Computed values

Calculations on FePtNi (P3m1) (biaxial ε∥ = +1.6%, (11-20) plane) with PBEsol yield a net moment of 1.25 μB per atom. Calculations on MnFe2Ga (I4/mmm) with PBEsol yield a net moment of 0.00 μB per atom.